Simulation summary

According to r²SCAN, Ti2PdAg [Fm-3m] has a density of 7.720 g/cm³, an average nearest-neighbour interatomic distance of 2.787 Å, a cell parameter a of 6.437 Å and a ⟨d_NN⟩ (Ti site, 8-fold coordination) of 2.787 Å.